Calculated properties

At the PET-OMAD-S (machine-learned potential) level, SnPbS2 (P4/nmm) (on the lattice of SnPbSe2) (remark: without LO-TO splitting) shows a highest optical phonon frequency at Γ of 240 cm^-1.